DFT results

According to r²SCAN, HfTi5Sb2 (space group P-4m2) has a mass per unit volume of 7.41 g/cc, an energy above the convex hull of competing phases of 55 meV per atom, an E_coh per atom of 4.76 eV per atom and a D(E_F) of 0.82 per eV per atom.
At the r²SCAN level, Ni2FeS3 (space group P63/mcm) shows a mass per unit volume of 5.12 g/cc, an energy above the convex hull of competing phases of 51 meV per atom and an E_coh per atom of 4.26 eV per atom.
According to r²SCAN, Ba8Be24O31 (space group P-6) has a mass per unit volume of 4.34 g/cc, an energy above the convex hull of competing phases of 32 meV per atom and an E_coh per atom of 5.98 eV per atom.
According to r²SCAN, Sn4S5 (space group I4/m) has a mass per unit volume of 4.79 g/cc, an energy above the convex hull of competing phases of 108 meV per atom, an E_coh per atom of 3.47 eV per atom and a D(E_F) of 0.38 per eV per atom.
In the lab, Mo2N (phase not stated) shows a density of 9.46 g/cm³. According to r²SCAN, Mo2N (space group Pnnm) (without spin polarization) has a mass per unit volume of 9.36 g/cc and a D(E_F) of 0.608 per eV per atom.
According to r²SCAN+rVV10, DySb3Se6 (space group P21/m) has a mass per unit volume of 6.18 g/cc and an energy above the convex hull of competing phases of 46 meV per atom.
According to r²SCAN, PbLa4Ti4O15 (space group P-3c1) has a mass per unit volume of 6.72 g/cc, an energy above the convex hull of competing phases of 31 meV per atom and an E_coh per atom of 6.74 eV per atom.
According to r²SCAN, Fe8NiRh3 (space group P4/mmm) has a mass per unit volume of 8.93 g/cc, an energy above the convex hull of competing phases of 37 meV per atom, an E_coh per atom of 4.99 eV per atom and a D(E_F) of 0.61 per eV per atom.
At the r²SCAN level, Na3PtIn (space group P-6m2) shows a mass per unit volume of 4.97 g/cc, an energy above the convex hull of competing phases of 73 meV per atom, an E_coh per atom of 2.50 eV per atom and a D(E_F) of 0.35 per eV per atom.
At the r²SCAN level, Er2Hg3Ga (space group P3m1) shows a mass per unit volume of 12.19 g/cc, an energy above the convex hull of competing phases of 27 meV per atom and a D(E_F) of 0.40 per eV per atom.
At the r²SCAN+rVV10 level, POBr (space group P212121) shows a mass per unit volume of 3.11 g/cc, an energy above the convex hull of competing phases of 116 meV per atom and an E_coh per atom of 3.70 eV per atom.
At the r²SCAN level, Cs3SrBiZrTe3 (space group P21/c) shows a mass per unit volume of 4.46 g/cc, an energy above the convex hull of competing phases of 102 meV per atom and an E_coh per atom of 3.24 eV per atom.
At the r²SCAN level, RbNaMgSb (space group P4/nmm) shows a mass per unit volume of 2.91 g/cc, an energy above the convex hull of competing phases of 36 meV per atom, an E_coh per atom of 2.04 eV per atom and a D(E_F) of 0.13 per eV per atom.
According to r²SCAN+U, BaCo(SO4)2 (space group C2/m) has a mass per unit volume of 3.85 g/cc and an energy above the convex hull of competing phases of 19 meV per atom.
At the r²SCAN level, Os15PdSi16 (space group R3) shows a mass per unit volume of 13.13 g/cc, an energy above the convex hull of competing phases of 38 meV per atom, an E_coh per atom of 6.63 eV per atom and a D(E_F) of 0.18 per eV per atom.
At the r²SCAN level, BeAu2SiSe4 (space group I222) shows a mass per unit volume of 6.58 g/cc and an E_coh per atom of 3.61 eV per atom.